{"formula": "AuTaBr₆", "sg": "R3̄, #148", "case": "at p = 4 GPa", "xc": "HSE06", "relative volume variation [%]": -13.40}
{"formula": "Ba₃MgTa₂O₉", "sg": "P3̄m1, #164", "case": "at p = 3 GPa", "xc": "HSE06", "relative volume variation [%]": -1.964}
{"formula": "MgGa₂Te₄", "sg": "I422, #97", "case": "at p = 2 GPa", "xc": "r2SCAN", "relative volume variation [%]": -5.492}
{"formula": "tetragonal YNbO4", "sg": "I41/a", "case": "at 6 GPa", "xc": "r2SCAN", "relative volume variation [%]": -3.913}
{"formula": "Ti₂VMo₂", "sg": "R3̄m, #166", "case": "at p = 4 GPa", "xc": "r2SCAN", "relative volume variation [%]": -2.172}
{"formula": "In₂Ga₄AlP₇", "sg": "R3m, #160", "case": "at p = 3 GPa", "xc": "HSE06", "relative volume variation [%]": -3.430}
{"formula": "Au₂Pb₅", "sg": "R3̄m, #166", "case": "at p = 1 GPa", "xc": "r2SCAN", "relative volume variation [%]": -1.819}
{"formula": "Hg₂ZnSeTe₂", "sg": "P3m1, #156", "case": "at p = 4 GPa", "xc": "r2SCAN", "relative volume variation [%]": -7.310}
{"formula": "Na₂AgTlF₆", "sg": "R3, #146", "case": "at p = 2.5 GPa", "xc": "HSE06", "relative volume variation [%]": -5.540}
{"formula": "Ni₂AuIn₂", "sg": "P3m1, #156", "case": "at p = 4 GPa", "xc": "r2SCAN", "relative volume variation [%]": -2.949}
{"formula": "Hf₅Ge₃", "sg": "P6₃/mcm, #193", "case": "at p = 4 GPa", "xc": "r2SCAN", "relative volume variation [%]": -2.615}
{"formula": "CAl₄Cl₆O", "sg": "R3m, #160", "case": "at p = 1 GPa", "xc": "HSE06+D3", "relative volume variation [%]": -7.864}
{"formula": "GeSe", "sg": "P6₃/mmc, #194", "case": "at p = 2 GPa", "xc": "r2SCAN", "relative volume variation [%]": -3.236}
{"formula": "Hf3SSeTe4", "sg": "P3m1", "case": "at 6 GPa", "xc": "r²SCAN+D3(BJ)", "relative volume variation [%]": -12.93}
{"formula": "TaTi₃Si₄C₈", "sg": "R3m, #160", "case": "at p = 4 GPa", "xc": "r2SCAN", "relative volume variation [%]": -1.960}
{"formula": "InAl₄PSb₄", "sg": "I4̄, #82", "case": "at p = 1.5 GPa", "xc": "HSE06", "relative volume variation [%]": -2.377}